Computed values

With r2SCAN on HSE06 geometries, we obtain for C in an interstitial position in monoclinic ZrO2 [P21/c] (charge +3, spin 1/2, about C1 symmetry, nucleus: Zr with 7 O at 2.02 to 2.37 Å, 4.56 Å from the atom with the most spin) (remark: this charge is never the stable one; the isotropic part is numerically unsure by about 3 MHz; the isotropic part lacks core polarization; in a test radical the isotropic part was over 25% off the all-electron value) an isotropic ⁹¹Zr HFCC of -7.47 MHz.